First-principles data

Formula	Space group	Case	Method	Remark	Result
V_O defect in the interface region of Si4O5N2 on Si(001)	-	0.3 Å into the amorphous Si4O5N2 from interface 1, total charge 0, reaction: Si-Si + H2O → Si-OH + H-Si	r²SCAN+rVV10	one path at one site in one model; an end point may not be fully relaxed; more than one step, with one saddle converged; the path dips below its end; not checked against measurements	reverse barrier 0.81 eV
GaF(OH)⁻ formation through loss of neutral OH in DEA to gaseous GaF(OH)2	-	-	CCSD(T)//ωB97X-D3(BJ)	not checked against measurements	0 K thermochemical threshold energy 1.90 eV
Zr2Sb	I4/mmm	structure optimized with r2SCAN	r²SCAN + SOC + Boltzmann transport with a constant relaxation time	the same calculation in r2SCAN missed its lab check on Hall coefficients for a constant mean free path; so anisotropic that a polycrystal's value can lie far from the mean	weak-field ordinary Hall coefficient at 295 K with the magnetic field along the a axis 8.62 ×10⁻¹⁰ m³/C; R_H (ordinary, B → 0, B ∥ c, T = 295 K, negative if electron-like) 0.440 ×10⁻¹⁰ m³/C; directionally averaged low-field Hall coefficient R_0 at T = 295 K 5.90 ×10⁻¹⁰ m³/C
In2O3(111) (bixbyite, clean surface)	-	C atom (in C2H5S; bonded to 2 H, C and S) of reacted EtSH (split into C2H5S (on In) and H (on O)), 0.56 nm⁻² coverage	r²SCAN+rVV10	other products may be lower	C–H bond length 1.09 Å; C-C bond distance 1.52 Å; C–S bond length 1.84 Å; height along the surface normal, measured from the adsorbate-free slab's topmost heavy atom 2.3 Å
N on O's site in amorphous InGaZnO4 of low density (5.24 g/cm³)	-	at an O site originally bonded to Ga at 1.86 Å, Ga at 1.90 Å, Zn at 2.03 Å, Zn at 2.27 Å	hybrid DFT (HSE06)	a learned potential made the glass; not checked against measurements, and a related check on crystals missed; one site in one model; includes a lasting rearrangement of the glass	(+1/−1) level relative to the valence band maximum 1.04 eV
alpha-aluminium oxide	R-3c	C–Y complex (C_Al–Y_Al), charge +1, C1 symmetry, local vibrational mode: the 3rd highest of 3, mostly of atoms other than the defect's C	PBEsol at r²SCAN's lattice	its lab check passed, but had no case like this	ω_harm 1043 cm-1
perovskite phase of LaAlO3	-	(110) film at -2% biaxial strain, space group Imma, pseudocubic axes a ≤ b	PBEsol on r²SCAN+rVV10 geometries	not checked against measurements	average Born effective charge of La along the a axis 4.49 e; average Born effective charge of La along the b axis 4.50 e; average Born effective charge of La along the c axis 4.37 e; average Born effective charge of Al along the a axis 2.90 e; average Born effective charge of Al along the b axis 2.91 e; average Born effective charge of Al along the c axis 2.89 e
the reaction Mo(CH3)Cl3* → MoCl3* + CH3* on Mo(110)	-	-	harmonic transition-state theory on optB88-vdW//rev-vdW-DF2	the same calculation in rev-vdW-DF2 missed its lab check on barriers; a bond is so stretched that an adsorbate may be little more than its pieces; further bonds break past the saddle	lg(k_fwd/s⁻¹) at 200 °C 10.8; lg(k_fwd/s⁻¹) at 300 °C 11.3; lg(k_fwd/s⁻¹) at 400 °C 11.6